Simulation summary

Crystal  Space group  System  Method  Calculated band gap [eV]
(100)-oriented WUC$_2$ surface  Pnma, No. 62  11.2 Å thick film  LDA (VWN)  0.0
SrO$_3$  Aea2, No. 41  -  BEEF-vdW  2.6